Computed values

Calculations on Ti2VPt (space group P42/mmc) with r²SCAN yield a unscreened plasma energy of free electrons of 3.31 eV, a least unscreened plasma energy over polarisations of 2.45 eV, a lowest plasmon of 13.56 eV, a plasmonic quality −ε1/ε2 at 633 nm of 0.43, a sunlight absorbed by an opaque piece of 35 % and a daylight through a 10 nm film of 18 %. Calculations on brannerite-type CuV2O6 (space group C2/m) with r²SCAN yield an energy above hull of 8 meV/atom, a cohesive energy of 5.48 eV/atom and a density of 4.38 g/cm³. Calculations on Na4US5 (sodium uranium sulfide) (space group I4/m) with r²SCAN yield an energy above hull of 31 meV/atom, a cohesive energy of 3.90 eV/atom, a density of 3.67 g/cm³ and a formation energy with spin-orbit coupling of -1.463 eV/atom. Calculations on ZrTaCo2 (space group Amm2) with r²SCAN yield a reflectance (450 nm) of 55 %, a reflectance (550 nm) of 53 %, a reflectance (633 nm) of 57 % and a reflectance (650 nm) of 57 %. Calculations on Ba3PuTi2O9 (space group P-3m1) with r2SCAN+U yield a nearest neighbours (Ti–O) of 1.96 Å, a nearest neighbours (Pu–O) of 2.21 Å and a nearest neighbours (Ba–O) of 2.84 Å. Calculations on C9H10N4O (space group P-1) with r2SCAN + spin-orbit coupling yield a valence spin splitting of 0.00 meV, a valence spin splitting coefficient α of 0.00 eV Å, a conduction spin splitting of 0.00 meV and a conduction spin splitting coefficient α of 0.00 eV Å. Calculations on Ba2 F8 Ge1 (space group C2/m) with r²SCAN yield a mean electron mass of 0.65 m_e. Calculations on C10H14N2O5 (space group P1) with HSE06 yield a theoretical band gap of 4.44 eV. With r²SCAN, we obtain for In5Te (space group Cmmm) an electrons per atom (filled shells, Te 5p) of 4.1 and a band centre from the Fermi level (filled shells, Te 5p) of -2.96 eV. Calculations on C1 Nb1 P1 Ti1 (space group P-3m1) with r²SCAN yield a nearest neighbours (Ti–C) of 2.20 Å, a nearest neighbours (Nb–C) of 2.21 Å and a nearest neighbours (Ti–P) of 2.52 Å. With r²SCAN, we obtain for Li3TaO4 (space group I4/mmm) an energy of formation of -2.65 eV/atom. With r2SCAN+rVV10, we obtain for C14H14O5 (space group P-1) an electron mass (at 3° from [110]) of 1.6 m_e and an electron mass (at 15° from [1−10]) of 12 m_e.